DFT results

Crystal  System  Theory  Remark  Result
ZrS2 under SnSSe (S-Sn-Se from the bottom), AbC AcB-stacked bilayer  sites labeled bottom to top, uppercase for anions and lowercase for cations, strained to the same lattice parameter  DFT-LDA  not checked against measurements  interlayer separation measured between the facing planes of atoms 2.774 Å; electrostatic potential step Δφ across the slab (vacuum above minus below) 336.7 mV; ω_shear (rigid layers) 19.8 cm⁻¹; interlayer breathing mode frequency in the rigid-layer approximation 38.7 cm⁻¹
bilayer of H-WSTe (S-W-Te from the bottom) on H-WSTe (Te-W-S from the bottom) in AbA BaB stacking  atomic planes listed from the bottom, A/B/C for anions and a/b/c for cations  DFT-LDA  not checked against measurements  interlayer separation measured between the facing planes of atoms 2.932 Å; ω_shear (rigid layers) 14.0 cm⁻¹; interlayer breathing mode frequency in the rigid-layer approximation 28.3 cm⁻¹